First-principles data

Compound; Space group; System; measured; Theory; Remark; Result
GaAlSe₃; No. 9; -; -; PBEsol; -; "polycrystalline shear modulus in the Voigt-Reuss-Hill approximation 21.12 GPa; VRH Young's modulus 51.85 GPa; maximum phonon frequency at Γ (simulation cell) 401.4 1/cm; VRH Poisson's ratio 0.227; longitudinal sound velocity vl (polycrystalline) 3.644 km s⁻¹; isotropic aggregate VS 2.165 km s⁻¹"
KLiZnTe₂; No. 119; -; -; PET-OMat-S (machine-learned potential); -; average volume per atom 29.5 Å3/atom
AgAl₇; No. 47; -; -; HSE12s; -; average volume per atom 16.5 Å3/atom
Sn₂Si₇Ge; No. 8; -; -; HSEsol; -; average electron effective mass 0.26 m0
CsSnTe2S; P1; -; -; PBEsol; doubtful; "direction-averaged optical dielectric constant 9.424; long-wavelength index of refraction (isotropic average) 3.070"
Al3Ge; Pm-3m; -; -; PET-OMAD-S (machine-learned potential); -; average volume per atom 16.5 Å3/atom
2H-aluminum phosphide; -; +2% biaxial strain in the (0001) plane; -; r²SCAN; -; strain along the (0001) plane normal -0.893 %
LaIrAs; No. 109; -2% biaxial strain in the (100) plane; -; PET-MAD-S 1.6 (machine-learned potential); -; "elastic strain energy 9.666 meV/atom; average in-plane stress (tensile positive) -3.671 GPa"
BaTa2O6; P-31m; -1.5% biaxial strain in the (11-20) plane; -; PBEsol; -; "elastic strain energy 2.792 meV/atom; average in-plane stress (tensile positive) -1.936 GPa"
Rb2InBiI6; R3; -; -; PBEsol; -; average electron effective mass 0.20 m0
LuHfZr₂N; No. 123; -; -; PBEsol; -; ΔEf -0.72 eV per atom
CdSnZn₂Te₄; No. 82; +1.5% uniaxial strain along [001], other dimensions held; -; GW (G0W0@HSE06); -; calculated Eg (direct) 2.042 eV
SrZnP; No. 12; on the lattice of CaZnP; -; PBEsol; -; calculated Eg 0.61 eV
ZrNbRe₂; No. 123; -; -; HSE06; without LO-TO splitting; highest optical phonon frequency at Γ 293 1/cm
KZnSH; R-3m; -; -; r2SCAN+D3(BJ)-ATM+SOC; -; average electron effective mass 0.27 m0
V₃Ru₂Ir; No. 12; on the lattice of V3Co2Ir; -; r²SCAN; without LO-TO splitting; highest optical phonon frequency at Γ 313 1/cm
Zr4CN3; Cmmm; -; -; HSE06; -; average volume per atom 12.1 Å3/atom
InAl₃Se₄; No. 186; at 3 GPa; -; revTPSS; -; calculated Eg (direct) 1.919 eV
InGa₃As₄; No. 121; at 6 GPa; In0.25Ga0.75As (alloy, F-43m): band gap = 1.18 eV (film, strained on GaAs, optical measurement); DD-PBE0; -; calculated Eg (direct) 1.128 eV
RhAl₃; No. 223; -; -; r²SCAN; -; calculated Eg 0.00 eV
YCuAu₄; No. 160; -; -; WC; doubtful: it includes the strain energy of another functional's geometry; ΔEf -0.47 eV per atom
CuAl2-type diiron boride; -; at 4 GPa; -; HSE06; -; lowest optical phonon frequency at Γ (imaginary shown as negative) -187.8 1/cm
PdAgO2; R-3m; -; -; TM; -; calculated Eg 0.00 eV
In4PNSb2; Amm2; -; -; SCAN+rVV10; -; ΔEf 0.05 eV per atom